Task: estimate the HISS result for interstitial C near the interface of SiO2 on the polar faces of 4H-SiC (Δz = 6.8 Å into 4H-SiC from interface 1 (SiO2 on the (0001) Si face), bonded to 1 C + 2 Si when q = +2 and to 1 C + 3 Si when q = -2) (remark: one site in one model; shallow levels aren't counted; a lower state of another sort isn't counted).
Answer: thermodynamically stable charge state with EF at the 4H-SiC valence band maximum 2 e and thermodynamically stable charge state with the Fermi level at the 4H-SiC CBM -2 e